| Crystal | Symmetry | System | Functional | Remark | Result | experimental value |
|---|---|---|---|---|---|---|
| AgScS2 | R3m | - | MACE-MPA-0 (machine-learned potential) | - | volume 21.4 Å³/atom | - |
| (11-20) SrSi2 surface | R-3m, #166 | 5.8 Å thick layer | r²SCAN+D3(BJ) | - | electron affinity 1.90 eV | - |
| Th2Sn3Bi3 | R-3m, #166 | Sb_Sn, 1/12 substitution | r2SCAN meta-GGA | - | substitution energy -0.16 eV | - |
| SrNiO2 | Cmcm, #63 | Fe_Ni, 25% Fe doping | HSE06 hybrid DFT | - | net spin moment of the cell 4 μB; largest spin moment on one atom 3.215 μB | - |
| SrIn2P2 | P63/mmc | (11-20) surface, 8.3 Å film | DFT (PBE) | - | electron affinity 3.21 eV | - |
| GePb2SiC3Sn | Pmm2, #25 | - | r2SCAN meta-GGA | - | density of states within about 0.4 eV of the Fermi level 0.052 states/eV per atom; energy of mixing from GeSi3C3Sn and GePb3C3Sn in the Pmm2 structure 64.46 meV/atom | - |
| PbSnO2 | R3m | (11-20) surface, 7.6 Å film | DFT (PBEsol) | doubtful: it includes the strain energy of another functional's geometry | surface energy -0.06 J/m2 | - |
| Ca2SnGe2 | P4/mbm, #127 | Sb_Ge, 12.5% Sb doping | rev-vdW-DF2 | - | density of states within about 0.4 eV of the Fermi level 0.382 states/eV per atom | - |
| Ge | Ia-3 | (110) surface, 9.8 Å film, hydrogen-capped | optB86b-vdW | doubtful: the gap is so narrow that the bands may be crossed or inverted | calculated band gap 0.03 eV | - |
| WMoSe3Te | P3m1 | - | rev-vdW-DF2 | - | lattice constant a 3.359 Å; lattice constant c 26.61 Å | - |
| SnMgO2 | P21/m, #11 | V_Sn^{0}, 32-site supercell | PBE0 | - | calculated gap between filled and empty levels 1.881 eV | - |
| LaCu4Ni | Cmmm, #65 | - | SCAN | doubtful: it includes the strain energy of another functional's geometry | energy of mixing from LaNi5 and LaCu5 in the P6/mmm structure -14.65 meV/atom | - |
| (001) AuIn2Sn2 surface | C2/m, #12 | 6.4 Å thick layer | WC | - | density of states within about 0.2 eV of the Fermi level 0.438 states/eV per atom | - |
| (100) LiAg2Br3 surface | Cmmm, #65 | 8.4 Å thick layer | HSE06 hybrid DFT | - | calculated band gap 2.36 eV | - |
| (110) In2O3 surface | C2/m, #12 | 12.7 Å thick layer | DFT (PBEsol) | - | electron affinity 5.07 eV | In2O3 (Ia-3): electron affinity = 4.45 eV |
| (111) L12 Ni3Fe surface | Pm-3m, #221 | 4.0 Å thick layer | WC | - | magnetic moment 1.17 μB/atom | - |